compound, symmetry, system, theory, remark, result
TmHg, Pm-3m, -, GGA-PBEsol, -, magnetic moment 0.6 μB/atom
zircon-type ScVO4, I41/amd, "Ge-on-O substitution, 1 in 24", MS0, -, net spin moment of the cell 2 μB; largest spin moment on one atom 0.901 μB
Mg6AuBi2(10-10) surface, P-62m, 19.8 Å film, PET-OMat-S (machine-learned potential), -, surface energy 0.4 J/m2
GeSi7, Pmma, "Al-on-Si substitution (site 4 of 5), 1 in 28", r²SCAN, -, lattice constant a 3.878 Å; lattice constant b 7.703 Å; lattice constant c 11.03 Å; mean distance from the doped site to its 4 nearest neighbours 2.440 Å; change in volume per atom 0.852 %
BaSrCu2Ge6, Amm2, -, HSE, -, density of states within about 0.4 eV of the Fermi level 0.194 states/eV per atom; highest zone-centre vibration of the computed cell 216.1 cm⁻¹; energy of mixing from SrCuGe3 and BaCuGe3 in the I4mm structure 1.809 meV/atom
Ba6NO3F2(010) surface, C2/m, 11.7 Å film, GGA-PBEsol, -, work function 2.1 eV
YCuSi(11-20) surface, P-6m2, 4.1 Å film, r²SCAN+SOC, doubtful: it includes the strain energy of another functional's geometry, surface energy 1.6 J/m2
SbP5(001) surface, P21/m, 10.8 Å film, GGA-PBEsol, -, calculated band gap 0.0 eV